First-principles data

[optB86b-vdW] Pd4Pt3Fe4Mn (space group Pmmm) (remark: not the ground state; doubtful: it includes the strain energy of another functional's geometry): enthalpy of formation = -0.12 eV per atom
[SOGGA11] Al3FeZr2 (space group P6_3/mmc) (remark: not the ground state): enthalpy of formation = -0.50 eV per atom
[PET-OMAD-S+D3(BJ) (machine-learned potential)] SnBr2I2 (space group C2/c): enthalpy of formation = -0.81 eV per atom
[r²SCAN] In8IrLa2 (space group P4/mmm): enthalpy of formation = -0.56 eV per atom
[HSE] ordered Nb3Al0.5Ga0.5 (space group Pm-3): enthalpy of formation = -0.26 eV per atom
[MACE-MPA-0 (machine-learned potential)] Al4InFe7 (space group P-3m1): enthalpy of formation = -0.15 eV per atom
[r²SCAN] Co5B2 (space group C2/c) (remark: doubtful): enthalpy of formation = -0.12 eV per atom
[PET-OMat-S (machine-learned potential)] HfSTe (space group F-43m): enthalpy of formation = -1.17 eV per atom
[SCAN+rVV10] Al4Cr3 (space group I4/mmm) (remark: doubtful: it includes the strain energy of another functional's geometry): enthalpy of formation = -0.09 eV per atom
[HSE] SrRu2Ga5 (space group Immm): enthalpy of formation = -0.39 eV per atom
[r²SCAN] TiCoNi2Ge2 (space group P4mm) (remark: doubtful): enthalpy of formation = -0.29 eV per atom
[r²SCAN] GeNi6Ga (space group P4/mmm): enthalpy of formation = -0.26 eV per atom
[HSE] LiO2 (space group P4_2/mnm): enthalpy of formation = -0.52 eV per atom
[r²SCAN] Ge2SnC2 (space group C2/m): enthalpy of formation = 0.71 eV per atom
[RPA@r²SCAN] SnOsNbLi (space group F-43m) (remark: doubtful: it includes the strain energy of another functional's geometry): enthalpy of formation = -0.37 eV per atom
[HSE06+D3(BJ)] C4Cl4S3 (space group P-1): enthalpy of formation = 0.00 eV per atom
[vdW-DF3-opt1] CdRb2GeSe4 (space group I-4), I-4 order with 33% unlike pairs (remark: doubtful: it includes the strain energy of another functional's geometry): enthalpy of formation = -0.68 eV per atom
[GGA-PBEsol] RuAsP (space group P2/m): enthalpy of formation = -0.52 eV per atom
[PET-OMat-S (machine-learned potential)] InZn2AgSc4 (space group R-3m): enthalpy of formation = -0.36 eV per atom
[HSE] PtFeBaP2 (space group F222): enthalpy of formation = -0.85 eV per atom
[r²SCAN] Zn2Fe3Ho (space group P6/mmm): enthalpy of formation = -0.06 eV per atom
[MACE-MPA-0 (machine-learned potential)] RuIr2Nb (space group Cmcm): enthalpy of formation = -0.48 eV per atom
[rev-vdW-DF2] BaSi2 (space group P6/mmm): enthalpy of formation = -0.37 eV per atom [measured: BaSi2 (Pnma): formation enthalpy -0.529 eV/atom (298 K)]
[GGA-PBEsol] IrSb (space group Fm-3m): enthalpy of formation = 0.21 eV per atom